According to r2SCAN meta-GGA, Y2InSe (P6_3/mmc, No. 194) has an energy of formation of -1.27 eV/atom.